Calculated properties

formula  symmetry  system  method  result
B2 Fe1 Mo1  I4_1md  -  WC  density of states within about 0.2 eV of the Fermi energy 0.470 states/eV per atom; spin polarization ratio near the Fermi energy -25.85 %; largest on-site spin moment 1.686 Bohr magnetons
CoAu2Cu  C2/m  +2% biaxial strain in the (100) plane, other dimensions held  revPBE  density of states within about 0.2 eV of the Fermi energy 0.930 states/eV per atom; average band velocity magnitude at E_F 2.761 10⁵ m/s; spin polarization ratio near the Fermi energy -70.45 %; largest on-site spin moment 1.764 Bohr magnetons
RuPbS4  Cmmm  on the lattice of RuPtS4  DFT (PBEsol)  density of states within about 0.2 eV of the Fermi energy 0.784 states/eV per atom
Cu6 Mg1 Zn1  P4/mmm  -  LAK  density of states within about 0.2 eV of the Fermi energy 0.275 states/eV per atom
Se1 Sn1 Te1  -  nanosheet  DFT (PBE)  density of states within about 0.2 eV of the Fermi energy 0.387 states/eV per atom
Bi2 In1 Tl1  P4/mmm  -  DFT (PBE)  density of states within about 0.2 eV of the Fermi energy 0.586 states/eV per atom
Ag1 O1 Te1 Y1  P3m1  -  LDA (VWN)  density of states within about 0.2 eV of the Fermi energy 0.303 states/eV per atom; average band velocity magnitude at E_F 2.905 10⁵ m/s
MnCoPtNi  Pmmm  +1.5% biaxial strain in the (001) plane  DFT (PBE)  density of states within about 0.2 eV of the Fermi energy 1.125 states/eV per atom; average band velocity magnitude at E_F 2.662 10⁵ m/s; spin polarization ratio near the Fermi energy 26.55 %; largest on-site spin moment 2.968 Bohr magnetons